First-principles data

Al2ZrO5 (Cmcm) / GGA-PBEsol / electron effective mass m* 1.46 m_0
α-niobium hemicarbide(100) slab (Pnma), film 5.4 angstroms in thickness / GGA-PBEsol / calculated VBM–CBM gap 0.0 eV; vs experiment: bulk NbC0.5 (alloy, orthorhombic): band gap = 0 eV (a metal, no gap)
La4N2Se3(100) slab (Pnnm), film 14.4 angstroms in thickness / GGA-PBE / electron affinity χ 2.7 eV
MgF2 (Pa-3), (001) surface, 10.0 Å film / GGA-PBEsol / ionization energy 8.2 eV
rock salt magnesium monoxide, neutral magnesium vacancy (V_Mg), 54-atom simulation cell / r²SCAN / total spin magnetic moment of the cell 2 μ_B / maximum spin magnetic moment on a single atom 0.177 μ_B
hexagonal close-packed elemental rhodium(11-20) slab, film 8.2 angstroms in thickness / PET-MAD-S 1.6 (machine-learned potential) / γ_surf 2.5 J m⁻²
SiC2 (P-3m1), (11-20) surface, 7.3 Å film / GGA-PBEsol / electron work function 4.9 eV
CrF2 (P21/c), (010) surface, 11.6 Å film / GGA-PBEsol / γ_surf 0.9 J m⁻²
AgAl6 (R-3) / LDA / D(E) averaged from about 0.2 eV below to about 0.2 eV above EF 0.358 states/eV per atom
In5GaTe6, 2D slab / HSE06@PBE / ionization energy 5.7 eV
HfSi2N4 (Pm) / GGA-PBEsol / static dielectric constant 11
silicon monophosphide (C2/m), 2D slab, 3-layer slab / HSE06@PBE / electron affinity χ 3.8 eV
fluorite-type CoSi2 (Fm-3m), (111) surface, 15.3 Å film / PW91 (remark: doubtful: it includes the strain energy of another functional's geometry) / γ_surf 1.4 J m⁻²
vanadium(IV) oxide(R), (100) surface plane, film 11.5 angstroms in thickness / GGA-PBE / mean NN distance 1.854 Å / z_max − z_min of the slab's atomic positions 11.12 Å / minimum distance between any two atoms 1.747 Å
rock salt lead monoselenide(110) slab, film 19.8 angstroms in thickness / GGA-PBE / γ_surf 0.4 J m⁻²
Ga2Al3 (C2/m), zinc-on-gallium substitution (Zn_Ga), on 1 of 12 sublattice sites / r2SCAN+D3(BJ)-ATM (remark: doubtful: it includes the strain energy of another functional's geometry) / substitutional energy 0.0 eV
WMo2S2Se4 (Cm) / optB88-vdW / direction-averaged hole mass mh (harmonic mean) 0.833 m_0
TaVC (P3m1), oxygen-on-carbon substitution (O_C), on 1 of 9 sublattice sites / r²SCAN / D(E) averaged from about 0.4 eV below to about 0.4 eV above EF 0.445 states/eV per atom
HfTaTe4 (P2/m), sheet, 3 layers / rev-vdW-DF2 / calculated VBM–CBM gap 0.0 eV
β-tin-type InSb (I-4m2), under -0.8% of biaxial strain in the (001) plane / GGA-PBEsol / length of lattice vector a 5.763 Å / unit cell dimension c 3.178 Å
HfSSe (P21/m) / r2SCAN+D3(BJ) / calculated smallest valence-to-conduction band gap at the same k-point 1.230 eV
LaSb2 (Cmce), (110) surface, 8.9 Å film / GGA-PBEsol / electron work function 3.6 eV
InSbTe3, neutral Te vacancy (next to 2 In and 1 Sb) in a sheet, 20-atom cell / GGA-PBEsol / vertical height h between the lowest and highest atoms 7.232 Å / mean outward relaxation of the nearest neighbours around the defect 0.147 Å / largest host-atom relaxation distance 0.269 Å
ScAlGa6O12 (P1), neutral oxygen vacancy (V_O) (site 3 of 12), 40-atom simulation cell / HSE06 / calculated largest spacing between adjacent energy levels near the Fermi level 3.603 eV / calculated HOMO-LUMO energy gap ΔEHL 3.603 eV